formula & symmetry & functional & result \\
\hline
tetragonal Cs$_2$ReBr$_5$F & I4mm, tetragonal & r²SCAN+rVV10 & mean Bader basin volume (Cs) 37.6 Å³; mean Bader basin volume (Re) 14.3 Å³; mean Bader basin volume (Br) 35.8 Å³; mean Bader basin volume (F) 19.1 Å³ \\
hexagonal Y-Pd-Pt-In compound YPdPtIn & P$\bar{6}$m2, hexagonal & DFT (r2SCAN) & electrons per atom (filled shells, In 5s) 1.2; band centre from the Fermi level (filled shells, In 5s) -6.14 eV; electrons per atom (filled shells, In 5p) 2.1; band centre from the Fermi level (filled shells, In 5p) -3.14 eV \\
monoclinic Ag-In-Ga compound AgInGa$_4$ & C2/m, monoclinic & DFT (r2SCAN) & formation energy 0.08 eV/atom \\
orthorhombic ScVO$_2$Br$_2$ & Pmm2, orthorhombic & hybrid DFT (HSE06) & sizes of the largest moments within atomic spheres (V) 1.56 μB \\